Formula  Space group  System  Method  Remark  Heat of formation [eV per atom]
FeNi2Pt4  #71  -  SevenNet-0 (machine-learned potential)  -  -0.10
Ca4GeS2Te3  #1  -  r2SCAN  -  -1.65
AuCu2In4PdSn8  #12  -  r2SCAN  -  0.02
Se5Te3VW3  #6  -  r2SCAN-L  doubtful: it includes the strain energy of another functional's geometry  -0.41
Br4CdGe  #12  -  HSE06  doubtful: it includes the strain energy of another functional's geometry  -0.82
Ga5InSe3Te3  #8  -  rVV10  -  -0.41
MnV2S6  C2/m  sheet, 1 layer  LDA  doubtful: it includes the strain energy of another functional's geometry  -0.85
FeRuSi  #63  -  PET-OMat-S (machine-learned potential)  -  -0.35